Simulation summary

formula; system; theory; remark; mean F-Zr ICOHP (added F bonded to 3 Zr, with at least one of those over 0.6 Å above it) [eV]; mean F-Zr bond order ICOBI (added F bonded to 3 Zr, with at least one of those over 0.6 Å above it)
reconstructed fluorinated monoclinic ZrO2(-111) surface bearing F, after replacement of 4.5 O atoms per nm² with 2 F each; 1.33 nm² cell; r2SCAN+rVV10; "a rebuilt layer, which a real surface needn't reach; from a provisional projection"; -2.37; 0.25